Calculated properties

formula, space group, system, theory, remark, result
BaIrO6Sn, P312, -, HSEsol, not the ground state, maximum site-projected spin moment 1.372 μB
CoFeO3, R3c, -, WC, -, maximum site-projected spin moment 3.347 μB
BiFe2O8Sb, Immm, "uniaxial strain ∥ [100]: +2.4%, transverse dimensions constant", TASK, -, maximum site-projected spin moment 4.260 μB
FeI4Na, I-4, -, PBEsol+SOC, -, maximum site-projected spin moment 3.465 μB; largest orbital moment magnitude on any atom 0.131 μB
C5CuFeN6O, I4mm, -, DFT (r2SCAN), -, maximum site-projected spin moment 0.732 μB
Cl4Fr2I2Mn, I4/mmm, -, TASK, -, maximum site-projected spin moment 3.621 μB
Mg3O4V, Cmmm, -, r²SCAN+SOC, not the ground state, maximum site-projected spin moment 2.624 μB; largest orbital moment magnitude on any atom 0.024 μB
Co2GaLiO4, I-42m, -, mBJ, not the ground state, maximum site-projected spin moment 2.749 μB
HgMg2MnTe4, P3m1, constrained to the Mg2CdHgTe4 lattice, DFT (r2SCAN), -, maximum site-projected spin moment 4.611 μB
Sr2MnSnO6, I4/m, on the lattice of Sr2TiSnO6, r²SCAN+rVV10, -, maximum site-projected spin moment 2.664 μB
Ba2CuMoN, P4/mmm, -, DFT (r2SCAN), doubtful: the result may have an error that comes from the set-up or the analysis, maximum site-projected spin moment 1.091 μB
CeNaS2, R-3m, -, DFT (r2SCAN), -, maximum site-projected spin moment 0.993 μB